DFT results

tetragonal Al1 Ca1 La2 (P4/mmm, #123) was studied in MACE-MPA-0 (machine-learned potential), where its cell volume per atom equals 34.3 Å3/atom. Within PET-MAD-S 1.6 (machine-learned potential), rhombohedral Hf2 N1 Zn1 (R3̄m, #166) is found to have an elastic stiffness constant C44 of 94.20 GPa, a Poisson's ratio (Hill) of 0.211, a polycrystalline P-wave velocity of 4.696 km s⁻¹, a shear sound speed (polycrystalline) of 2.841 km s⁻¹ and an elastic Debye temperature θ_D of 375.6 K.